First-principles data

## La2Ni3Ir(20-25) surface [R-3m], no spin
r2SCAN results
remark: perhaps lowered by a distortion
surface energy: 1.24 J/m2

## PbAl2S4(023) surface [Cccm]
r2SCAN results
surface energy: 0.30 J/m2

## Ag2HgGeTe3S(001) surface [Cm]
r²SCAN+rVV10 results
surface energy: 0.36 J/m2

## K8Ag8Bi7AlCl40(101) surface [P-1]
r2SCAN results
remark: perhaps lowered by a distortion
surface energy: 0.16 J/m2

## Ag3VO4(101) surface [I-42m]
r2SCAN results
surface energy: 0.45 J/m2

## rhombohedral LaOF(0001) surface
r²SCAN+rVV10 results
surface energy: 0.56 J/m2

## LaMg4Al2(110) surface [P4_2/mnm]
r2SCAN results
surface energy: 0.96 J/m2

## Pt2PdSi(110) surface [Pnma]
r2SCAN results
surface energy: 1.60 J/m2

## Nb2C(101) surface [Pnma]
r2SCAN results
surface energy: 2.89 J/m2

## NbRuB(101) surface [Pmma]
r2SCAN results
surface energy: 3.19 J/m2

## Sb4SiSe7 [P-3m1], (10-13) surface
r²SCAN+rVV10 results
surface energy: 0.33 J/m2

## Sc4AuGa3(21-1) surface [Pm]
r²SCAN+rVV10 results
surface energy: 1.37 J/m2

## Hf4ZrN6(130) surface [Cmcm]
r2SCAN results
surface energy: 1.77 J/m2

## quadruple perovskite NaCu3Ru4O12(301) surface
r2SCAN results
surface energy: 1.50 J/m2

## ScRh2Sn2 [Pmmn], (101) surface
r2SCAN results
surface energy: 1.22 J/m2

## CoB(010) surface [Cmcm], no spin
r2SCAN results
surface energy: 2.80 J/m2